reduced-density amorphous InGaZnO4 (ρ = 5.24 g cm⁻³), O atom (bonded to 1 In, 1 Ga and 1 Zn; 3.05 Å from the defect) at interstitial H (charge -1; as a hydroxyl; nearest metals Ga at 2.4 Å, Zn at 2.5 Å, Ga at 3.1 Å, Ga at 3.6 Å and Zn at 3.6 Å)
functional: DFT-r2SCAN
remark: not checked against measurements; a learned potential made the glass; it may ionize in a larger cell; metals trap two of the electrons, and in HSE06 such forms are almost never as stable as charge +1; includes a lasting rearrangement of the glass; without the cell's charged background, about 0.2 eV higher per unit of positive charge; with the core hole its sign may differ
initial-state O 1s core-level shift (CLS) from the mean O binding energy in the defect-free film: -0.28 eV
O 1s binding energy shift without final-state effects, relative to the same atom in the absence of the defect: -0.04 eV

amorphous indium gallium oxide with an atomic In:Ga ratio of 1:1, O atom (bonded to 2 In and 1 Ga; 2.72 Å from the defect) at interstitial H (charge -1; as H on metal; nearest metals In at 1.8 Å, Ga at 2.3 Å, Ga at 2.9 Å, In at 3.0 Å and Ga at 3.2 Å)
functional: DFT-r2SCAN
remark: not checked against measurements; a learned potential made the glass; usually not the lowest form at this charge; without the cell's charged background, about 0.2 eV higher per unit of positive charge; with the core hole its sign may differ
initial-state O 1s core-level shift (CLS) from the mean O binding energy in the defect-free film: -0.01 eV
O 1s binding energy shift without final-state effects, relative to the same atom in the absence of the defect: -0.40 eV